* free-standing (001) slab of polar orthorhombic (Pca21) Hf₀.₅Zr₀.₅O₂ with 6 cation layers, [001] polar axis, Hf and Zr on alternating atomic planes, adsorption of 4 H₂O per face plus transfer of 1 H⁺ from the positive to the negative face in each 26 Å² cell: HSE06 on r²SCAN+rVV10 geometries (remark: not checked against measurements; some molecules are loosely bound and turn easily; sensitive to the arrangement of H; the k-mesh can miss a band edge) ionisation energy (polarization's positive face) 7.36 eV, ionisation energy (polarization's negative face) 7.40 eV, electron affinity (polarization's positive face) 1.69 eV, electron affinity (polarization's negative face) 1.73 eV, computed band gap (counting any surface states) 5.67 eV
* free-standing (100) slab of polar orthorhombic (Pca21) HfO₂ with 6 cation layers, uncapped slab with 2×1 periodicity, polar axis ∥ c: r²SCAN+rVV10 (remark: the same calculation in HSE06 missed its lab check; the k-mesh can miss a band edge) ionisation energy (from the bulk band edge, mean of both faces) 8.04 eV
* a free-standing (001) film of 6 cation layers cut from antipolar orthorhombic (Pbca) ZrO2, indexed on a 10.1 × 5.3 × 5.1 Å cell, bare: one-shot HSE06 on r²SCAN+rVV10 orbitals and geometries (remark: this method missed its lab check; the k-mesh can miss a band edge) ionisation energy (from the bulk band edge, mean of both faces) 7.96 eV